PBEsol on r²SCAN+rVV10 geometries gives a free-standing (101) film of 5 cation layers cut from polar orthorhombic (Pca21) HfO2 (polar axis c, bare) (remark: not checked against measurements; includes the effect of the field from its faces' net charge; it may have no barrier to the lower form; only metastable) an excess energy per surface area (mean of both faces, relative to the crystal) of 2.003 J/m² and an energy relative to the bulk monoclinic (P21/c) phase of 970.2 meV per cation.

r²SCAN on r²SCAN+rVV10 geometries predicts that a free-standing ZrO$_{2}$ slab (parent phase: polar orthorhombic Pca21, orientation: (111), cation layers: 3) (polar along c, both faces bare) (remark: not checked against measurements; includes the effect of the field from its faces' net charge) has an excess energy per surface area (mean of both faces, relative to the crystal) of 1.292 J/m² and an energy relative to the bulk monoclinic (P21/c) phase of 665.1 meV per cation.

PBEsol on r²SCAN+rVV10 geometries gives a free-standing Hf$_{0.5}$Zr$_{0.5}$O$_{2}$ slab (parent phase: polar orthorhombic Pca21, orientation: (011), cation layers: 8) (polar axis c, Hf and Zr in alternate planes, with 1 × (3 O replaced by 2 N) on each face per 37 Å² cell) (remark: not checked against measurements; includes the effect of the field from its faces' net charge) an excess energy per surface area (mean of both faces, relative to the crystal and free NH3 and H2O at 0 K) of 3.228 J/m² and an energy relative to the bulk monoclinic (P21/c) phase and free NH3 and H2O at 0 K of 999.1 meV per cation.